Simulation summary

Formula & Theory & Remark & Breaking Ir-C bond distance at the TS [Å] & r(C···O) of the newly forming bond in the transition structure [Å] & ν‡ (magnitude of the imaginary frequency, fixed slab) [cm-1] & q$_{ads}$(TS), net Bader charge [e] & Zero-point energy correction to the forward activation energy [eV] \\
\hline
the reaction Ir(Cp)* + O* → Ir* + cyclo[CH(O)CHCHCHCH]* on Ir(111) & rev-vdW-DF2 & the saddle is only one stage's, and another may be higher; a much lower path may exist; DFT didn't follow the whole path & 2.07 & 1.85 & 410 & -0.75 & -0.07 \\